Computed values

Within hybrid DFT (HSE06), V_O–2H complex near the interface of a-Al2O3 on a-InGaZnO4 (1.2 Å deep in a-Al2O3, measured from interface 1) (remark: one site in one model; a metastable level; the passivant doesn't stay bonded at the defect; includes a wider rearrangement of the stack; its depth differs with its charge; this method missed its lab check) is found to have a trap energy ET − EV for the +3/+2 transition, with respect to the a-InGaZnO4 valence band of 1.77 eV.
an O vacancy with added NH near the interface of amorphous SiO2 on amorphous InGaZnO4 (model 2) (0.5 Å into the amorphous InGaZnO4 from interface 1) was studied in HISS (remark: one site in one model; the glass itself may hold the carrier; the passivant doesn't stay bonded at the defect; includes a wider rearrangement of the stack; an unsure charge correction; the same calculation in HSE06 missed its lab check), where its trap energy ET − EV for the +4/+3 transition, with respect to the a-InGaZnO4 valence band equals 0.21 eV.